| crystal | symmetry | system | theory | remark | result | measured |
|---|---|---|---|---|---|---|
| monoclinic Rh3ReAs4 | No. 6 | +1% equibiaxial strain in (001) | vdW-DF-C09 | - | electronic DOS in a window of about ±0.2 eV centered on the Fermi energy 0.563 states/eV per atom | - |
| Ta5Cr4 | I4/mmm | -2% biaxial strain in the (110) plane | r2SCAN-L | - | electronic DOS in a window of about ±0.2 eV centered on the Fermi energy 0.815 states/eV per atom | - |
| tetragonal Ti2RuNi2Pt5 | No. 123 | - | N12 | - | electronic DOS in a window of about ±0.2 eV centered on the Fermi energy 1.342 states/eV per atom; DOS spin polarization near EF -6.78 %; highest spin magnetic moment among all atomic sites 0.144 Bohr magnetons | - |
| tetragonal MoRh4 | No. 139 | - | DFT-r2SCAN | doubtful | electronic DOS in a window of about ±0.2 eV centered on the Fermi energy 1.058 states/eV per atom | - |
| rhombohedral ScZrP2 | No. 166 | -2.4% [0001] uniaxial strain | DFT-r2SCAN | - | electronic DOS in a window of about ±0.2 eV centered on the Fermi energy 0.359 states/eV per atom; average Fermi velocity 6.519 10⁵ m/s; E_strained − E_unstrained 4.870 meV/atom; uniaxial tensile stress (negative in compression) -3.457 GPa | - |
| orthorhombic Hf2SiGe | No. 47 | - | revTPSS | - | electronic DOS in a window of about ±0.2 eV centered on the Fermi energy 0.446 states/eV per atom; average Fermi velocity 4.798 10⁵ m/s | - |
| monoclinic Pd3Pb4 | No. 12 | - | DFT-PBEsol | - | electronic DOS in a window of about ±0.2 eV centered on the Fermi energy 0.442 states/eV per atom | - |
| MnPd | P4/mmm | - | DFT-r2SCAN | not the ground state | electronic DOS in a window of about ±0.2 eV centered on the Fermi energy 0.378 states/eV per atom; average Fermi velocity 7.107 10⁵ m/s; DOS spin polarization near EF -23.00 %; highest spin magnetic moment among all atomic sites 4.144 Bohr magnetons | MnPd (CuAuI type, P4/mmm): ordered moment = 4.4 μB (for Mn, 298 K, neutron diffraction) |
| Au5Zn4Ge | P4/mmm | at 8 GPa | DFT-HSE06 | - | electronic DOS in a window of about ±0.2 eV centered on the Fermi energy 0.187 states/eV per atom | - |
| rhombohedral Cd5STe4 | No. 166 | - | DFT-r2SCAN | - | electronic DOS in a window of about ±0.2 eV centered on the Fermi energy 0.286 states/eV per atom | - |
| SnBeS2 | R-3m | at 1.5 GPa | optB88-vdW | - | electronic DOS in a window of about ±0.2 eV centered on the Fermi energy 0.150 states/eV per atom; average Fermi velocity 5.069 10⁵ m/s | - |
| cubic W6SnPb | No. 200 | - | DFT-r2SCAN | - | electronic DOS in a window of about ±0.2 eV centered on the Fermi energy 0.511 states/eV per atom | - |
| 2H-TaSe2 | - | -3% [11-20] uniaxial strain | DFT (LDA) | - | electronic DOS in a window of about ±0.2 eV centered on the Fermi energy 0.816 states/eV per atom | - |
| Ba2OsCoO6 | Fm-3m | - | PBEsol+SOC | not the ground state | electronic DOS in a window of about ±0.2 eV centered on the Fermi energy 0.801 states/eV per atom; highest spin magnetic moment among all atomic sites 2.576 Bohr magnetons; largest orbital moment magnitude on any atom 0.217 Bohr magnetons | - |
| tetragonal ZrS | No. 129 | -2% [100] uniaxial strain | DFT (LDA) | - | electronic DOS in a window of about ±0.2 eV centered on the Fermi energy 0.697 states/eV per atom; average Fermi velocity 4.424 10⁵ m/s | - |
| orthorhombic Sr2CuAuIn4 | No. 38 | - | HISS | doubtful | electronic DOS in a window of about ±0.2 eV centered on the Fermi energy 0.270 states/eV per atom | - |
| TaW7 | I4/mmm | - | OFR2 | - | electronic DOS in a window of about ±0.2 eV centered on the Fermi energy 0.371 states/eV per atom | - |
| monoclinic PdGeSe4 | No. 10 | - | DFT (LDA) | - | electronic DOS in a window of about ±0.2 eV centered on the Fermi energy 0.236 states/eV per atom | - |
| tetragonal Pd4Ge | No. 125 | at the lattice parameters of Au4Ge | DFT-HSE06 | doubtful | electronic DOS in a window of about ±0.2 eV centered on the Fermi energy 0.295 states/eV per atom | - |
| orthorhombic Lu3In5 | No. 65 | - | r2SCAN+SOC | - | electronic DOS in a window of about ±0.2 eV centered on the Fermi energy 0.441 states/eV per atom | - |
| cubic Ba2PtFeZn6 | No. 225 | - | MGGAC | - | electronic DOS in a window of about ±0.2 eV centered on the Fermi energy 0.486 states/eV per atom | - |
| tetragonal CaMnO2 | No. 123 | - | DFT (LDA) | not the ground state | electronic DOS in a window of about ±0.2 eV centered on the Fermi energy 0.316 states/eV per atom; average Fermi velocity 2.556 10⁵ m/s; DOS spin polarization near EF -67.85 %; highest spin magnetic moment among all atomic sites 2.863 Bohr magnetons | - |
| ZrHg2Sb | I-4m2 | -2.4% biaxial strain in the (001) plane, other dimensions held | DFT-PBEsol | - | electronic DOS in a window of about ±0.2 eV centered on the Fermi energy 0.455 states/eV per atom; average Fermi velocity 4.767 10⁵ m/s; E_strained − E_unstrained 19.28 meV/atom; mean biaxial stress (tension positive) -6.408 GPa | - |
| B2 MgY | Pm-3m | - | HSE12+SOC | - | electronic DOS in a window of about ±0.2 eV centered on the Fermi energy 0.854 states/eV per atom; average Fermi velocity 4.370 10⁵ m/s; VRH shear modulus G 27.93 GPa; E_VRH 69.50 GPa; second-order elastic constant C11 61.42 GPa; second-order elastic constant C12 37.15 GPa | shear modulus = 26.8 GPa (Voigt average from measured stiffnesses), C11 = 53.3 GPa, C12 = 36.4 GPa |